Computed values

| compound | symmetry | system | functional | result | expt. |
|---|---|---|---|---|---|
| MoO<sub>3</sub>-II | P2<sub>1</sub>/m | nanosheet, N = 3 layers | rVV10 | electron affinity 6.75 eV | MoO3 (Pnma): electron affinity = 6.4 eV |
| Na<sub>2</sub>BrCl | P4/mmm | (110) facet, film thickness 14.4 Å | r2SCAN+D3(BJ) | ionization potential 6.86 eV | - |